First-principles data

[DFT-r2SCAN] (110) orthorhombic IrSi surface, thickness t = 8.4 Å: surface energy = 2.23 J/m²
[PET-MAD-S 1.6 (machine-learned potential)] AgIn8 (I4/mmm), (110) surface, 13.9 Å film: surface energy = 0.34 J/m²
[DFT-r2SCAN] (100) SbScY surface (#129), thickness t = 8.6 Å: surface energy = 1.23 J/m²
[DFT-PBEsol] (112̄0) MoN₂Nb surface (#194), thickness t = 7.2 Å: surface energy = 2.94 J/m²
[HSEsol] (100) AlNTi surface (#119), thickness t = 6.2 Å (remark: doubtful: it includes the strain energy of another functional's geometry): surface energy = 1.33 J/m²
[DFT-PBEsol] (110) Mn₅Nb₄V surface (#123), thickness t = 8.5 Å (remark: doubtful): surface energy = 2.87 J/m²
[HISS] (112̄0) Co₃Zn surface (#166), thickness t = 3.8 Å (remark: doubtful: it includes the strain energy of another functional's geometry): surface energy = 1.69 J/m²
[MACE-MPA-0 (machine-learned potential)] (110) laurionite-type HIOSr surface, thickness t = 9.2 Å: surface energy = 0.35 J/m²
[DFT-PBEsol] Al2BP2As (P3m1), (11-20) surface, 7.4 Å film: surface energy = 0.87 J/m²
[r2SCAN+SOC] Y3Ir (Pnma), (010) surface, 4.6 Å film (remark: doubtful: it includes the strain energy of another functional's geometry): surface energy = 0.93 J/m²
[TM] (100) KMnTe₂ surface (#119), thickness t = 6.4 Å (remark: doubtful: it includes the strain energy of another functional's geometry): surface energy = 0.51 J/m²
[SevenNet-0 (machine-learned potential)] (112̄0) BaCu₂Ni surface (#160), thickness t = 4.2 Å: surface energy = 0.83 J/m²
[MACE-MPA-0 (machine-learned potential)] (001) Ir₂MgO₆ surface (#136), thickness t = 4.6 Å: surface energy = 1.77 J/m²
[DFT (LDA)] (101̄0) InS₂Te surface (#166), thickness t = 5.4 Å (remark: doubtful: it includes the strain energy of another functional's geometry): surface energy = 0.60 J/m²
[DFT-r2SCAN] TaMnFeSn (F-43m), (110) surface, 6.4 Å film: surface energy = 1.36 J/m²
[PET-OMAD-S (machine-learned potential)] (100) AsScSr surface (#129), thickness t = 10.6 Å: surface energy = 0.77 J/m²
[DFT-PBEsol] (100) In₂LaMgZn surface (#119), thickness t = 9.0 Å: surface energy = 1.01 J/m²
[AM05] (101̄0) Y₂Zn₃Zr surface (#164), thickness t = 8.4 Å (remark: doubtful: it includes the strain energy of another functional's geometry): surface energy = 1.58 J/m²
[WC] (100) Ge₂WZr₂ surface (#127), thickness t = 10.2 Å (remark: doubtful: it includes the strain energy of another functional's geometry): surface energy = 2.46 J/m²
[DFT-PBEsol] CoNiCu (P4mm), (110) surface, 5.2 Å film: surface energy = 2.50 J/m²
[r2SCAN+SOC] (101̄0) AuBaPd₂ surface (#166), thickness t = 4.0 Å: surface energy = 1.03 J/m²
[r2SCAN+rVV10] TiPdNiSn (F-43m), (110) surface, 4.4 Å film: surface energy = 1.58 J/m²
[SG4] (100) BiSbSrZn surface (#139), thickness t = 9.0 Å (remark: doubtful: it includes the strain energy of another functional's geometry): surface energy = 0.52 J/m²
[DFT-PBEsol] LaScPt2Ge2 (P-3m1), (10-10) surface, 15.1 Å film: surface energy = 1.80 J/m²